| Crystal | Space group | Method | Remark | Result |
|---|---|---|---|---|
| orthorhombic Ca$_{3}$Rh$_{2}$Ga$_{9}$ | #71 | DFT (r2SCAN) | - | unscreened plasma energy of free electrons 3.55 eV; least unscreened plasma energy over polarisations 2.74 eV; lowest plasmon 14.34 eV; plasmonic quality −ε1/ε2 at 633 nm 0.05; sunlight absorbed by an opaque piece 42 %; daylight through a 10 nm film 21 % |
| tetragonal ScNiRh$_{2}$B | #123 | DFT (r2SCAN) | metallic, and in good metals electrons carry most of the heat | bulk over shear modulus 2.19; longitudinal sound speed 6.32 km/s; transverse sound speed 3.37 km/s; mean sound speed 3.76 km/s; Debye temperature 477 K; minimum lattice thermal conductivity 1.3 W/(m K) |
| Ca6Sn2NS | Fm-3m | r²SCAN+rVV10 | - | wavelength (dip in reflectance) 460 nm; reflectance (dip in reflectance) 30 % |
| orthorhombic U$_{2}$O(PO$_{4}$)$_{2}$ (diuranium oxide phosphate) | #64 | r²SCAN+U | - | electrons per atom (filled shells, U 6d) 1.4; band centre from the valence band top (filled shells, U 6d) -5.25 eV; electrons per atom (filled shells, U 5f) 2.7; band centre from the valence band top (filled shells, U 5f) -0.92 eV; electrons per atom (filled shells, P 3p) 1.0; band centre from the valence band top (filled shells, P 3p) -6.97 eV |
| La2MnO6 | C2/c | r²SCAN+U | - | mean Bader charge (La) 2.19 e; mean Bader charge (Mn) 2.02 e; mean Bader charge (O) -1.07 e |
| monoclinic HfZrTiNi$_{3}$PdAs$_{4}$ | #6 | DFT (r2SCAN) | - | electrons per atom (filled shells, As 4p) 3.8; band centre from the Fermi level (filled shells, As 4p) -4.37 eV |
| trigonal KAgTeF$_{6}$ | #143 | hybrid DFT (HSE06) | - | calculated band gap 5.2 eV |
| rhombohedral Fr$_{2}$TlMo$_{3}$F$_{12}$ | #166 | r²SCAN+U | - | field gradient Vzz (Fr) -9.03 ×10²¹ V/m²; field gradient's asymmetry (Fr) 0.07; field gradient Vzz (Tl) 8.29 ×10²¹ V/m²; field gradient's asymmetry (Tl) 0.01; field gradient Vzz (Mo) -11.0 ×10²¹ V/m²; field gradient's asymmetry (Mo) 0.21 |